Mg2STe (space group No. 156) by PBEsol → crystal density 3.137 g/cc, average nearest-neighbour interatomic distance 2.549 angstrom, lattice constant a 4.256 angstrom, lattice parameter c 21.08 angstrom, mean distance d_avg of the 4 nearest atoms from the Mg site 2.624 angstrom